First-principles data

Q: What does r²SCAN+rVV10 give for a slab model of the monoclinic ZrO2 (001) surface (P21/c, free-standing, 6 cation layers) (with 4 H2O taken up on each face per 27 Å² cell) (remark: not checked against measurements)?
A: The cation layer 1–2 spacing (surface layer = 1, avg. of both sides) is 2.631 Å, the cation layer 2–3 spacing (surface layer = 1, avg. of both sides) is 2.611 Å and the cation layer 3–4 spacing (surface layer = 1, avg. of both sides) is 2.616 Å.

Task: estimate the r²SCAN+rVV10 result for a slab model of the monoclinic HfO2 (010) surface (P21/c, free-standing, 6 cation layers) (with 3 H2O taken up on each face per 26 Å² cell) (remark: not checked against measurements).
Answer: cation layer 1–2 spacing (surface layer = 1, avg. of both sides) 2.597 Å, cation layer 2–3 spacing (surface layer = 1, avg. of both sides) 2.593 Å and cation layer 3–4 spacing (surface layer = 1, avg. of both sides) 2.592 Å

Q: What does r²SCAN+rVV10 give for a freestanding (111)-oriented Hf0.5Zr0.5O2 thin film 3 cation layers thick, cut from the ferroelectric orthorhombic Pca2_1 phase (polar axis c, Hf and Zr in alternate planes, bare) (remark: not checked against measurements)?
A: The d_1,2 (cation layers numbered from the P+ surface) is 2.919 Å and the d_2,3 (cation layers numbered from the P+ surface) is 2.951 Å.

Task: estimate the r²SCAN+rVV10 result for a wurtzite GaN (11-20) slab model (space group P63mc, 10 cation layers, no substrate) (at +2% biaxial strain, bare) (remark: not checked against measurements).
Answer: cation layer 1–2 spacing (surface layer = 1, avg. of both sides) 1.293 Å, cation layer 2–3 spacing (surface layer = 1, avg. of both sides) 1.645 Å, cation layer 3–4 spacing (surface layer = 1, avg. of both sides) 1.554 Å, cation layer 4–5 spacing (surface layer = 1, avg. of both sides) 1.579 Å and cation layer 5–6 spacing (surface layer = 1, avg. of both sides) 1.571 Å